First-principles data

r2SCAN+rVV10 predicts that C20H16N4O16Yb2 in P-1, no. 2 has a ⟨V_Bader⟩(N) of 14.8 Å^3, a ⟨V_Bader⟩(H) of 3.7 Å^3, a ⟨V_Bader⟩(Yb) of 11.9 Å^3, a ⟨V_Bader⟩(C) of 8.2 Å^3 and a ⟨V_Bader⟩(O) of 15.1 Å^3.